MgZnSn2O6 in R3, +2.4% biaxial strain in the (0001) plane | GGA-PBEsol | lattice constant a: 5.420 Å | lattice constant c: 13.83 Å | density: 5.990 g/cm³ | mean distance to the nearest neighbour: 2.062 Å | shortest distance from Mg to its first shell of neighbours: 2.085 Å | longest distance from Mg to its first shell of neighbours: 2.217 Å
Si₂CGe in No. 115 | GGA-PBEsol | lattice constant a: 3.411 Å | lattice constant c: 5.116 Å | density: 3.927 g/cm³ | mean distance to the nearest neighbour: 2.058 Å
InAl₆P₅As₂ in No. 44 | GGA-PBEsol | lattice constant a: 3.948 Å | lattice constant b: 3.955 Å | lattice constant c: 39.07 Å | density: 3.165 g/cm³ | mean distance to the nearest neighbour: 2.401 Å
NbTi₃Si₂Ge₂ in No. 6, +1.5% isotropic strain within the (001) plane | GGA-PBE | lattice constant a: 4.648 Å | lattice constant b: 3.692 Å | lattice constant c: 7.453 Å | density: 5.687 g/cm³ | mean distance to the nearest neighbour: 2.597 Å | shortest distance from Ge to its first shell of neighbours: 2.634 Å
Bi4AsO4Br in C2/m, -2% biaxial strain in the (001) plane | GGA-PBE | lattice constant a: 12.68 Å | lattice constant b: 3.853 Å | lattice constant c: 8.264 Å | density: 8.955 g/cm³ | mean distance to the nearest neighbour: 2.432 Å | shortest distance from Bi to its first shell of neighbours: 2.234 Å
Zn2MnFeF10 in P21/c | PBE+U | lattice constant a: 7.821 Å | lattice constant b: 6.140 Å | lattice constant c: 8.587 Å | β of the conventional cell: 116.3 °
MgO in Fm-3m, +1.5% biaxial strain in the (111) plane | GGA-PBEsol | lattice constant a: 4.244 Å | density: 3.502 g/cm³ | mean distance to the nearest neighbour: 2.122 Å | shortest distance from O to its first shell of neighbours: 2.122 Å | longest distance from O to its first shell of neighbours: 2.122 Å | strain normal to the (111) plane: -0.539 %; vs measured: unstrained MgO (face-centred cubic, Fm-3m): a = 4.213 Å; unstrained MgO (periclase, Fm-3m): density 3.58 g/cm³ (298 K)
W2V2Se3Te5 in P3m1, spins ferromagnetic | rev-vdW-DF2 | lattice constant a: 3.465 Å | lattice constant c: 26.93 Å | density: 7.973 g/cm³ | mean distance to the nearest neighbour: 2.620 Å
Hf₂TiS₆ in No. 12 | rev-vdW-DF2 | lattice constant a: 13.07 Å | lattice constant b: 3.547 Å | lattice constant c: 8.425 Å | density: 5.262 g/cm³ | mean distance to the nearest neighbour: 2.480 Å | β of the conventional cell: 105.3 °
Zn₂SnGeN₄ in No. 7 | GGA-PBEsol | lattice constant a: 5.335 Å | lattice constant b: 6.582 Å | lattice constant c: 5.629 Å | density: 6.354 g/cm³ | mean distance to the nearest neighbour: 1.946 Å | β of the conventional cell: 90.08 °
CaCu2O2 in I41/amd | GGA-PBE | lattice constant a: 5.338 Å | lattice constant c: 9.504 Å | density: 4.886 g/cm³ | mean distance to the nearest neighbour: 1.941 Å | shortest distance from Ca to its first shell of neighbours: 2.270 Å | longest distance from Ca to its first shell of neighbours: 2.270 Å
TiSn2PtS8 in P2/m, -1.5% uniaxial strain along [100] | PBE+D3(BJ) | lattice constant a: 6.172 Å | lattice constant b: 3.585 Å | lattice constant c: 10.90 Å | density: 5.071 g/cm³ | mean distance to the nearest neighbour: 2.446 Å | shortest distance from Pt to its first shell of neighbours: 2.394 Å